Relaxed structures from a DFT study of As on Ga's site near the interface of Al2O3 on In0.5Ga0.5As(110)

They can include metastable forms and reference structures, such as a clean host or a free molecule. Learned potentials proposed many of the starting structures, and made any amorphous part.

A periodic cell (Al120As109Ga59H8In48O180), relaxed in HSE06:
524
Lattice="11.849 12.4576 0 -11.849 12.4576 0 0.4713 -0.3127 30.4117" pbc="T T T"
As 1.658 4.138 0.144
As 1.662 16.593 0.144
As 1.638 8.239 0.193
As -4.483 8.262 0.181
As 7.357 8.257 0.179
As 1.64 20.694 0.183
As -10.206 12.45 0.303
As 1.643 12.447 0.31
As -4.028 16.594 0.427
As 7.822 16.595 0.427
Ga 3.107 6.198 0.486
Ga 3.109 18.654 0.483
Ga -2.767 14.361 0.647
Ga 9.077 14.36 0.644
Ga -2.944 6.454 0.661
Ga -2.896 10.022 0.726
Ga 8.944 10.022 0.71
Ga -2.949 18.91 0.655
Ga -9.109 10.305 0.819
Ga 2.742 10.305 0.83
As -4.089 12.277 0.83
As 7.753 12.278 0.829
Ga -9.076 14.565 0.867
Ga 2.774 14.562 0.873
H -3.267 12.292 2.105
H 8.581 12.287 2.101
In 0.235 16.595 2.349
In 0.234 4.136 2.351
In 0.289 8.226 2.443
In 0.283 20.68 2.429
In -5.776 8.219 2.469
In 6.075 8.216 2.473
In -11.67 12.368 2.484
In 0.184 12.364 2.495
In -5.718 16.629 2.496
In 6.134 16.625 2.496
As -1.4 18.66 2.55
As -1.348 2.038 2.621
As -1.395 6.206 2.556
As 4.455 6.172 2.577
As -1.383 10.248 2.638
As -7.427 10.265 2.604
As 4.428 10.264 2.611
As -1.342 14.494 2.625
As -7.367 14.581 2.616
As 4.479 14.579 2.626
As 4.462 18.625 2.57
As -1.385 22.706 2.615
In -5.99 12.401 2.693
In 5.862 12.402 2.704
As 1.698 4.117 4.568
Ga -2.798 6.192 4.633
As -4.205 8.247 4.585
As 1.758 8.225 4.619
As 7.647 8.242 4.59
Ga 9.011 10.315 4.63
As -10.106 12.409 4.606
As 1.746 12.398 4.62
Ga -2.831 14.475 4.644
Ga 9.017 14.483 4.643
As -4.175 16.564 4.614
As 1.699 16.582 4.567
As 7.675 16.57 4.615
Ga -2.799 18.641 4.629
Ga 3.146 18.607 4.643
As 1.76 20.669 4.598
Ga 3.131 6.147 4.65
Ga -8.771 10.309 4.686
Ga -2.838 10.317 4.656
Ga 3.098 10.308 4.7
As -4.236 12.403 4.665
As 7.62 12.406 4.675
Ga -8.767 14.515 4.681
Ga 3.071 14.52 4.688
As -1.387 22.785 6.627
In 0.153 -0.018 6.683
As -1.473 2.032 6.718
In 0.125 4.104 6.664
As -1.461 6.185 6.716
As 4.462 6.152 6.719
In -5.783 8.242 6.685
In 6.064 8.214 6.689
In 0.133 8.253 6.668
As -7.373 10.325 6.716
As -1.459 10.336 6.705
As 4.504 10.325 6.732
In 0.145 12.406 6.69
As -7.394 14.488 6.748
As -1.463 14.467 6.712
As 4.448 14.505 6.747
In -5.776 16.549 6.703
In 0.126 16.55 6.663
In 6.073 16.563 6.705
As -1.469 18.619 6.717
As 4.471 18.627 6.721
In 0.15 20.67 6.655
In -5.794 12.414 6.77
In 6.056 12.441 6.78
As 1.693 4.101 8.774
Ga -2.822 6.221 8.8
Ga 3.071 6.17 8.767
As 7.618 8.074 8.789
As -4.194 8.274 8.772
As 1.714 8.257 8.757
Ga -8.76 10.324 8.762
Ga -2.824 10.334 8.774
Ga 3.096 10.325 8.766
As 8.972 10.335 8.757
As -10.128 12.407 8.776
As -4.201 12.39 8.837
As 1.723 12.404 8.781
Ga -2.819 14.435 8.8
Ga -8.773 14.495 8.82
Ga 3.071 14.496 8.82
Ga 9.021 14.589 8.807
As -4.202 16.476 8.797
As 1.693 16.561 8.773
As 7.648 16.631 8.798
Ga -2.828 18.523 8.803
Ga 3.077 18.627 8.767
As 1.712 20.709 8.752
As 7.601 12.596 8.868
As 4.444 6.152 10.819
In -5.794 8.242 10.848
As -7.369 10.329 10.795
As -1.476 10.337 10.839
As 4.502 10.331 10.791
As 4.459 18.633 10.812
In 0.127 20.694 10.838
In 0.133 -0.019 10.858
As -1.477 2.049 10.887
In 0.137 4.104 10.89
As -1.457 6.185 10.883
In 6.037 8.211 10.862
In 0.137 8.267 10.855
In -5.812 12.426 10.911
In 0.14 12.406 10.872
In 6.011 12.467 10.934
As -7.415 14.484 10.905
As -1.468 14.476 10.883
As 4.412 14.515 10.918
In -5.801 16.543 10.876
In 0.137 16.541 10.889
In 6.049 16.559 10.878
As -1.467 18.612 10.884
As -1.457 22.796 10.882
Ga -2.931 10.354 12.846
Ga -2.849 6.177 12.948
Ga 3.102 6.168 12.875
As 1.764 8.266 12.902
Ga -8.697 10.327 12.862
Ga 3.173 10.328 12.862
Ga 8.889 10.356 12.868
As -10.105 12.377 12.932
As 1.758 12.374 12.938
Ga -2.865 14.484 12.95
Ga 3.108 18.639 12.869
As 1.747 20.721 12.895
As 1.756 4.092 12.958
As -4.24 8.234 12.952
As 7.605 8.224 12.955
As -4.264 12.445 13.014
As 7.579 12.458 13.02
Ga -8.74 14.46 13.019
Ga 3.097 14.475 13.029
Ga 8.981 14.497 12.957
As -4.246 16.563 12.988
As 1.752 16.563 12.96
As 7.604 16.575 12.989
Ga -2.854 18.622 12.953
In 0.1 8.33 14.928
As -1.579 10.294 14.859
As -7.272 10.398 14.876
As 4.587 10.399 14.881
In 0.004 12.347 14.879
In 11.846 12.35 14.88
In 0.089 20.784 14.925
As -1.585 22.754 14.863
As -1.395 2.057 14.958
In 0.187 4.109 15.04
As -1.415 6.181 14.989
As 4.379 6.168 14.982
In -5.848 8.222 15.041
In 6.001 8.218 15.048
As -1.39 14.512 14.951
In 0.183 16.57 15.041
As -1.424 18.636 14.994
As 4.378 18.63 14.98
In -5.854 16.547 15.088
In 5.995 16.553 15.089
As -7.395 14.461 15.154
As 4.454 14.466 15.157
In -5.615 12.457 15.31
In 6.234 12.463 15.32
Ga 2.608 6.451 16.697
Ga -8.836 10.298 16.733
Ga 3.02 10.303 16.736
Ga 2.605 18.91 16.695
Ga -2.918 10.279 16.932
Ga 8.928 10.28 16.94
As -10.229 12.368 16.919
As 1.622 12.369 16.921
Ga -2.837 6.055 17.001
Ga -9.047 14.491 17.024
Ga 2.803 14.493 17.026
As -3.957 16.33 16.953
As 7.893 16.335 16.953
Ga -2.843 18.51 17.007
As 1.373 8.484 17.138
As 1.364 20.939 17.134
As -4.281 8.091 17.172
As 7.567 8.09 17.177
Ga -2.314 14.287 17.243
As 1.481 4.254 17.328
Ga 9.534 14.289 17.25
As 1.48 16.712 17.327
As -4.033 12.46 17.44
As 7.815 12.463 17.449
H -7.888 10.394 18.004
H 3.969 10.405 18.005
H -4.739 16.443 18.243
H 7.111 16.457 18.243
O 3.578 6.632 18.337
O -1.522 9.974 18.298
O 3.576 19.092 18.334
O -1.523 22.432 18.302
O -1.088 2.793 18.445
O -1.089 15.248 18.442
O -1.894 5.533 18.851
O -8.458 13.907 18.903
O 3.391 13.907 18.904
O -1.897 17.989 18.85
Al -0.548 4.403 19.067
O -1.389 12.909 19.067
O 10.462 12.911 19.068
O -6.874 16.515 19.148
O 4.975 16.516 19.145
Al -0.551 16.857 19.063
Al -0.868 11.324 19.22
Al 10.981 11.324 19.223
Al -9.755 12.592 19.289
Al 2.094 12.591 19.29
Al 3.787 5.279 19.412
Al 3.787 17.738 19.409
Al 3.857 7.843 19.58
Al -4.815 8.438 19.622
Al 7.034 8.437 19.625
O -6.69 9.022 19.586
O 5.158 9.021 19.589
Al 3.857 20.302 19.577
Al -2.117 9.094 19.734
O -3.807 9.865 19.694
O 8.042 9.864 19.698
O 0.792 11.166 19.733
Al -2.117 21.551 19.738
O 0.793 23.624 19.734
O -3.095 7.652 19.876
O -3.094 20.109 19.88
Al -0.698 1.799 19.955
Al -0.699 14.255 19.953
Al -7.835 15.134 19.999
Al 4.014 15.135 19.999
O -5.587 11.56 20.076
O 6.262 11.559 20.077
O 2.773 4.078 20.239
O 2.774 16.537 20.237
O 1.097 1.353 20.272
Al -2.857 6.018 20.254
Al -6.998 10.607 20.338
Al 4.85 10.607 20.339
O -8.652 11.273 20.254
O 3.196 11.273 20.255
O 1.096 13.811 20.271
Al -2.857 18.475 20.255
O 2.294 20.821 20.349
O 0.72 5.708 20.429
O 2.294 8.362 20.351
O -5.92 14.75 20.424
O 5.929 14.751 20.423
Al -5.619 16.467 20.408
Al 6.23 16.468 20.406
O 0.721 18.167 20.43
O -4.509 5.375 20.54
O 4.518 6.496 20.525
Al 1.884 10.101 20.541
O -4.509 17.832 20.541
O 4.519 18.955 20.521
Al 1.886 22.559 20.541
O -0.915 3.596 20.723
O -0.571 8.526 20.678
O -0.917 16.052 20.72
O -0.571 20.984 20.68
O -1.785 10.719 20.775
O 10.064 10.72 20.777
Al -3.758 11.189 20.774
Al 8.09 11.189 20.775
Al -5.54 13.125 20.769
Al 6.309 13.126 20.767
Al 0.788 7.392 20.909
Al 0.789 19.85 20.909
O -3.812 12.971 21.122
O 8.037 12.972 21.122
O -5.16 7.94 21.395
O 6.689 7.94 21.398
Al 1.655 4.613 21.496
Al 1.655 17.071 21.495
Al 5.928 6.315 21.611
Al 5.928 18.774 21.608
O -1.186 13.652 21.697
O 10.663 13.652 21.698
O -8.311 14.594 21.681
O 3.537 14.595 21.68
Al 1.846 1.782 21.797
Al 1.845 14.24 21.796
O -2.024 5.92 21.87
O -6.414 16.955 21.923
O 5.435 16.957 21.922
O -2.023 18.376 21.87
Al -0.673 9.934 21.981
Al -0.672 22.393 21.983
O -6.879 10.179 22.111
O 4.97 10.18 22.112
O -6.618 12.863 22.083
O 5.232 12.864 22.082
Al -1.634 4.187 22.237
O 1.184 9.951 22.156
Al -2.842 13.857 22.237
Al 9.007 13.858 22.237
Al -1.634 16.643 22.235
O 1.186 22.41 22.157
O -4.101 10.475 22.403
O 7.748 10.476 22.405
O 1.13 3.197 22.523
O 1.13 15.655 22.521
Al -5.403 9.247 22.552
Al 6.445 9.248 22.553
O -3.106 15.589 22.609
O 8.743 15.591 22.61
O 2.614 5.432 22.727
O 0.567 7.078 22.72
O 2.615 17.889 22.726
O 0.568 19.537 22.721
Al -1.222 7.142 23.003
O -10.442 12.957 22.966
O 1.407 12.957 22.965
Al -7.037 14.421 23
Al 4.812 14.423 22.999
Al -1.221 19.6 23.002
Al -0.389 12.872 23.061
Al 11.461 12.873 23.062
O 5.186 6.584 23.178
O -1.429 8.869 23.191
Al -7.099 11.599 23.244
Al 4.751 11.601 23.243
O 5.186 19.043 23.175
O -1.429 21.328 23.193
Al 4.31 5.022 23.341
O -0.813 11.232 23.298
O 11.036 11.233 23.299
Al 4.311 17.48 23.34
O -0.721 4.376 23.722
Al 1.957 9.659 23.721
O -2.913 12.885 23.716
O 8.937 12.886 23.716
O -0.721 16.831 23.721
Al 1.958 22.117 23.722
O 2.883 8.177 23.835
O 2.883 20.634 23.835
Al 1.957 6.615 23.92
O -5.407 14.416 23.89
O 6.442 14.418 23.889
Al 1.958 19.072 23.919
Al -3.9 11.379 23.956
Al 7.948 11.381 23.957
O -7.579 15.867 24.049
O 4.269 15.868 24.047
O -8.652 10.893 24.137
O 3.194 10.896 24.136
Al -4.256 15.746 24.111
Al 7.593 15.748 24.111
O -5.722 8.723 24.183
O 6.126 8.723 24.184
O -5.6 11.681 24.192
O 6.249 11.682 24.192
O -7.766 13.185 24.164
O 4.083 13.186 24.163
Al 0.462 2.987 24.301
Al 0.462 15.443 24.3
O -0.673 1.551 24.373
Al 4.517 7.641 24.406
O -0.673 14.007 24.372
Al 4.518 20.099 24.405
Al -9.51 13.018 24.49
Al 2.34 13.015 24.488
O -1.73 6.698 24.621
Al -1.136 10.034 24.601
O -1.73 19.154 24.619
Al -1.136 22.492 24.602
O -4.917 17.199 24.655
O 6.93 17.201 24.656
O 3.586 6.022 24.912
O 0.69 9.681 24.916
O 3.588 18.479 24.911
O 0.69 22.14 24.916
O 2.057 2.233 24.962
O -2.986 10.272 24.957
O 8.864 10.274 24.957
O 2.057 14.689 24.96
Al -2.348 13.729 25.227
Al 9.502 13.732 25.227
Al -0.619 5.328 25.262
Al -5.853 13.119 25.272
Al 5.996 13.122 25.27
Al -0.619 17.784 25.26
O 0.899 6.392 25.392
O -3.034 15.364 25.35
O 8.815 15.366 25.35
O 0.9 18.847 25.391
Al -8.161 15.241 25.581
Al 3.687 15.24 25.578
O 0.239 3.835 25.858
Al -5.302 8.495 25.899
Al 6.546 8.494 25.9
O 0.239 16.291 25.857
Al -8.531 11.029 25.977
Al 3.316 11.028 25.976
O -9.801 12.256 26.044
O 2.047 12.256 26.044
O -4.136 12.917 25.955
O 7.711 12.92 25.955
O -4.329 7.001 26.07
O -7.034 8.164 26.124
O 4.814 8.163 26.125
O -4.33 19.457 26.069
Al -2.582 19.476 26.148
Al -2.58 7.021 26.151
O -6.923 11.462 26.305
O 4.924 11.46 26.305
O -6.837 14.255 26.337
O 5.009 14.255 26.337
Al -5.003 17.755 26.284
Al 6.846 17.757 26.285
O -1.08 10.311 26.375
O -1.08 22.768 26.376
Al 3.774 5.608 26.642
Al 3.775 18.064 26.64
O 2.987 3.983 26.739
O 2.987 16.44 26.737
O -1.658 5.638 26.756
O 2.517 9.708 26.822
Al 0.65 9.943 26.77
Al -2.87 10.09 26.781
Al 8.978 10.089 26.78
O -1.658 18.094 26.753
O 2.518 22.166 26.822
Al 0.651 22.401 26.77
O -4.717 9.808 26.915
O 7.132 9.807 26.915
O -1.769 13.861 26.877
O 10.08 13.864 26.876
O 5.365 5.426 27.066
Al 1.176 6.813 27.139
O 5.366 17.885 27.067
Al 1.177 19.269 27.137
Al -2.873 15.496 27.152
Al 8.977 15.497 27.153
Al 1.317 3.663 27.254
O -2.403 8.361 27.275
Al 1.317 16.12 27.253
O -2.404 20.817 27.27
O 2.892 6.96 27.431
O 2.893 19.417 27.429
Al 3.732 8.562 27.512
O -4.127 16.751 27.481
O 7.723 16.752 27.481
Al 3.732 21.019 27.512
O 0.298 8.271 27.58
O 0.298 20.728 27.576
Al -6.094 10.725 27.681
Al 5.753 10.725 27.681
Al -3.931 12.789 27.718
Al 7.915 12.79 27.717
O 0.94 1.97 27.82
Al -10.092 12.772 27.829
Al 1.756 12.772 27.826
O 0.94 14.427 27.819
O 0.737 5.266 27.945
O 0.737 17.723 27.944
O -2.78 11.457 27.972
O 0.497 11.452 27.958
O 9.067 11.459 27.969
O 0.497 23.91 27.956
Al -6.888 13.657 28.08
Al 4.959 13.657 28.08
Al -0.768 1.847 28.235
O -8.455 13.002 28.24
O 3.392 13.001 28.243
Al -0.768 14.304 28.234
O -1.45 3.497 28.306
Al -0.998 5.2 28.341
O -5.566 12.324 28.291
O 6.28 12.324 28.29
O -3.81 14.435 28.27
O 8.038 14.436 28.27
O -1.45 15.954 28.305
Al -0.998 17.657 28.339
O -7.11 9.574 28.471
O 4.739 9.573 28.471
Al -1.189 8.245 28.612
Al -1.19 20.701 28.605
Al -1.13 11.473 28.775
Al 10.717 11.473 28.767
Al -4.898 15.762 28.854
Al 6.95 15.763 28.854
O -6.417 15.013 29.026
O 5.432 15.013 29.024
O -1.341 6.597 29.34
O -1.343 19.055 29.336
O -1.27 9.805 29.478
O -1.153 13.157 29.493
O 10.693 13.155 29.49
O -1.275 22.262 29.467
H 4.648 5.894 29.742
H 4.652 18.35 29.741
